Calculated properties

We ran DFT-HSE06 on Sb incorporated on the Ga sublattice (Sb_{Ga}) in cubic GaAs (N↑ − N↓ equivalent to 0 μB at q = +2 and 1 μB at q = +1) (remark: such values missed their lab check) and found that its relaxation energy in charge state +2, from the equilibrium geometry of charge state +1 is 0.18 eV, its Huang–Rhys factor on the q = +2 potential energy surface, starting from the q = +1 structure is 9.0, its effective phonon energy ħΩ in charge state +2, along the +2/+1 configuration coordinate is 19 meV, its relaxation energy in charge state +1, from the equilibrium geometry of charge state +2 is 0.18 eV, its Huang–Rhys factor on the q = +1 potential energy surface, starting from the q = +2 structure is 9.2 and its effective phonon energy ħΩ in charge state +1, along the +2/+1 configuration coordinate is 18 meV.
When the H interstitial (H_{i}) in hexagonal BN (N↑ − N↓ equivalent to 0 μB at q = +1 and 1 μB at q = 0) is calculated with HISS (remark: one charge is never the lowest (negative U); such values missed their lab check), the relaxation energy in charge state +1, from the equilibrium geometry of charge state 0 is 3.61 eV, the Huang–Rhys factor on the q = +1 potential energy surface, starting from the q = 0 structure is 17, the effective phonon energy ħΩ in charge state +1, along the +1/0 configuration coordinate is 210 meV, the relaxation energy in charge state 0, from the equilibrium geometry of charge state +1 is 1.44 eV, the Huang–Rhys factor on the q = 0 potential energy surface, starting from the q = +1 structure is 20 and the effective phonon energy ħΩ in charge state 0, along the +1/0 configuration coordinate is 69 meV.
We ran DFT-r2SCAN on the Ga-H pair (Ga_{Al}–H_{i}) in sapphire (Al2O3) (M_tot = 1 μ_B at q = -2, M_tot = 0 μ_B at q = -3, metastable state at q = -2) (remark: it has rearranged away from the named sites; the pair isn't bound at some charges; such values missed their lab check) and found that its relaxation energy in charge state -2, from the equilibrium geometry of charge state -3 is 1.77 eV, its Huang–Rhys factor on the q = -2 potential energy surface, starting from the q = -3 structure is 30, its effective phonon energy ħΩ in charge state -2, along the -2/-3 configuration coordinate is 52 meV, its relaxation energy in charge state -3, from the equilibrium geometry of charge state -2 is 1.64 eV, its Huang–Rhys factor on the q = -3 potential energy surface, starting from the q = -2 structure is 25 and its effective phonon energy ħΩ in charge state -3, along the -2/-3 configuration coordinate is 58 meV.
When Si on Zn's site next to interstitial H in wurtzite ZnO (space group P63mc) (net spin 1 μB at charge +2 and 0 μB at charge +1) is calculated with DFT-r2SCAN (remark: one charge is never the lowest (negative U); the pair isn't bound at some charges; from an extrapolated curve; such values missed their lab check), the relaxation energy in charge state +2, from the equilibrium geometry of charge state +1 is 1.04 eV and the Huang–Rhys factor on the q = +2 potential energy surface, starting from the q = +1 structure is 27.
When Zn on Si's site next to interstitial Si in diamond cubic Si (space group Fd-3m) (net spin 0 μB at charge +2 and 1 μB at charge +1) is calculated with DD-r2SCAN (remark: it has rearranged away from the named sites; such values missed their lab check), the relaxation energy in charge state +2, from the equilibrium geometry of charge state +1 is 0.01 eV, the Huang–Rhys factor on the q = +2 potential energy surface, starting from the q = +1 structure is 0.33, the effective phonon energy ħΩ in charge state +2, along the +2/+1 configuration coordinate is 34 meV, the relaxation energy in charge state +1, from the equilibrium geometry of charge state +2 is 0.01 eV, the Huang–Rhys factor on the q = +1 potential energy surface, starting from the q = +2 structure is 0.32 and the effective phonon energy ħΩ in charge state +1, along the +2/+1 configuration coordinate is 34 meV.
When a vacancy of Hf next to a vacancy of O in monoclinic HfO2 (space group P21/c) (on the O site with 3 Hf neighbours at a mean 2.08 Å, net spin 1 μB at charge -1 and 0 μB at charge -2) is calculated with HISS (remark: one charge is never the lowest (negative U); such values missed their lab check), the relaxation energy in charge state -1, from the equilibrium geometry of charge state -2 is 1.66 eV, the Huang–Rhys factor on the q = -1 potential energy surface, starting from the q = -2 structure is 48, the effective phonon energy ħΩ in charge state -1, along the -1/-2 configuration coordinate is 31 meV, the relaxation energy in charge state -2, from the equilibrium geometry of charge state -1 is 1.78 eV, the Huang–Rhys factor on the q = -2 potential energy surface, starting from the q = -1 structure is 48 and the effective phonon energy ħΩ in charge state -2, along the -1/-2 configuration coordinate is 34 meV.
We ran DD-r2SCAN on Al on As's site in zinc-blende AlAs (space group F-43m) (net spin 0 μB at charge +4 and 1 μB at charge +3) (remark: one charge is never the lowest (negative U); such values missed their lab check) and found that its relaxation energy in charge state +4, from the equilibrium geometry of charge state +3 is 0.50 eV, its Huang–Rhys factor on the q = +4 potential energy surface, starting from the q = +3 structure is 24, its effective phonon energy ħΩ in charge state +4, along the +4/+3 configuration coordinate is 20 meV, its relaxation energy in charge state +3, from the equilibrium geometry of charge state +4 is 0.47 eV, its Huang–Rhys factor on the q = +3 potential energy surface, starting from the q = +4 structure is 25 and its effective phonon energy ħΩ in charge state +3, along the +4/+3 configuration coordinate is 18 meV.
When Be on Si's site next to Mg on Si's site in 4H-SiC (space group P63mc) (on the quasi-cubic site of Si and the quasi-cubic site of Si, net spin 0 μB at charge -2 and 1 μB at charge -3, in a metastable form at charge -3) is calculated with DFT-HSE06 (remark: the spin is unsure; the pair isn't bound at some charges; such values missed their lab check), the relaxation energy in charge state -2, from the equilibrium geometry of charge state -3 is 0.39 eV, the Huang–Rhys factor on the q = -2 potential energy surface, starting from the q = -3 structure is 8.9, the effective phonon energy ħΩ in charge state -2, along the -2/-3 configuration coordinate is 37 meV, the relaxation energy in charge state -3, from the equilibrium geometry of charge state -2 is 0.63 eV, the Huang–Rhys factor on the q = -3 potential energy surface, starting from the q = -2 structure is 11 and the effective phonon energy ħΩ in charge state -3, along the -2/-3 configuration coordinate is 53 meV.
When Pd incorporated on the Ti sublattice (Pd_{Ti}) in tetragonal SrTiO3 (N↑ − N↓ equivalent to 1 μB at q = -1 and 2 μB at q = -2) is calculated with DFT-r2SCAN (remark: depends on the cell's size; may include a distortion of the host itself; from an extrapolated curve; such values missed their lab check), the relaxation energy in charge state -2, from the equilibrium geometry of charge state -1 is 1.01 eV and the Huang–Rhys factor on the q = -2 potential energy surface, starting from the q = -1 structure is 26.
We ran DD-r2SCAN on the P-vacancy pair (P_{N}–V_{N}) in hexagonal GaN (N↑ − N↓ equivalent to 1 μB at q = +2 and 0 μB at q = +1) (remark: one charge is never the lowest (negative U); such values missed their lab check) and found that its relaxation energy in charge state +2, from the equilibrium geometry of charge state +1 is 0.73 eV, its Huang–Rhys factor on the q = +2 potential energy surface, starting from the q = +1 structure is 29, its effective phonon energy ħΩ in charge state +2, along the +2/+1 configuration coordinate is 21 meV, its relaxation energy in charge state +1, from the equilibrium geometry of charge state +2 is 0.88 eV, its Huang–Rhys factor on the q = +1 potential energy surface, starting from the q = +2 structure is 31 and its effective phonon energy ħΩ in charge state +1, along the +2/+1 configuration coordinate is 25 meV.
We ran DD-r2SCAN on Cr on In's site in zinc-blende InP (space group F-43m) (net spin 2 μB at charge +1 and 3 μB at charge 0) (remark: may be a broken-symmetry spin state; such values missed their lab check) and found that its relaxation energy in charge state +1, from the equilibrium geometry of charge state 0 is 0.18 eV, its Huang–Rhys factor on the q = +1 potential energy surface, starting from the q = 0 structure is 11, its effective phonon energy ħΩ in charge state +1, along the +1/0 configuration coordinate is 15 meV, its relaxation energy in charge state 0, from the equilibrium geometry of charge state +1 is 0.21 eV, its Huang–Rhys factor on the q = 0 potential energy surface, starting from the q = +1 structure is 12 and its effective phonon energy ħΩ in charge state 0, along the +1/0 configuration coordinate is 16 meV.
When P on S's site in zinc-blende ZnS (space group F-43m) (net spin 1 μB at charge 0 and 0 μB at charge -1) is calculated with DFT-HSE06 (remark: such values missed their lab check), the relaxation energy in charge state 0, from the equilibrium geometry of charge state -1 is 0.39 eV, the Huang–Rhys factor on the q = 0 potential energy surface, starting from the q = -1 structure is 17, the effective phonon energy ħΩ in charge state 0, along the 0/-1 configuration coordinate is 20 meV, the relaxation energy in charge state -1, from the equilibrium geometry of charge state 0 is 0.53 eV, the Huang–Rhys factor on the q = -1 potential energy surface, starting from the q = 0 structure is 19 and the effective phonon energy ħΩ in charge state -1, along the 0/-1 configuration coordinate is 27 meV.
When P on Ga's site in zinc-blende GaP (space group F-43m) (net spin 0 μB at charge +2 and 1 μB at charge +1) is calculated with DD-r2SCAN (remark: such values missed their lab check), the relaxation energy in charge state +2, from the equilibrium geometry of charge state +1 is 0.53 eV, the Huang–Rhys factor on the q = +2 potential energy surface, starting from the q = +1 structure is 19, the effective phonon energy ħΩ in charge state +2, along the +2/+1 configuration coordinate is 28 meV, the relaxation energy in charge state +1, from the equilibrium geometry of charge state +2 is 0.32 eV, the Huang–Rhys factor on the q = +1 potential energy surface, starting from the q = +2 structure is 16 and the effective phonon energy ħΩ in charge state +1, along the +2/+1 configuration coordinate is 19 meV.
We ran DFT-HSE06 on the B-P pair (B_{Si}–P_{Si}) in alpha-quartz SiO2 (M_tot = 1 μ_B at q = +1, M_tot = 0 μ_B at q = 0, metastable state at q = 0) (remark: such values missed their lab check) and found that its relaxation energy in charge state +1, from the equilibrium geometry of charge state 0 is 0.99 eV, its Huang–Rhys factor on the q = +1 potential energy surface, starting from the q = 0 structure is 23, its effective phonon energy ħΩ in charge state +1, along the +1/0 configuration coordinate is 32 meV, its relaxation energy in charge state 0, from the equilibrium geometry of charge state +1 is 1.52 eV, its Huang–Rhys factor on the q = 0 potential energy surface, starting from the q = +1 structure is 34 and its effective phonon energy ħΩ in charge state 0, along the +1/0 configuration coordinate is 38 meV.
We ran DFT-r2SCAN on P on N's site in wurtzite AlN (space group P63mc) (net spin 1 μB at charge +1 and 0 μB at charge 0) (remark: from an extrapolated curve; such values missed their lab check) and found that its relaxation energy in charge state +1, from the equilibrium geometry of charge state 0 is 0.59 eV and its Huang–Rhys factor on the q = +1 potential energy surface, starting from the q = 0 structure is 11.
When the H interstitial (H_{i}) in rocksalt MgO (N↑ − N↓ equivalent to 0 μB at q = +1 and 1 μB at q = 0) is calculated with DFT-r2SCAN (remark: one charge is never the lowest (negative U); such values missed their lab check), the relaxation energy in charge state +1, from the equilibrium geometry of charge state 0 is 3.55 eV.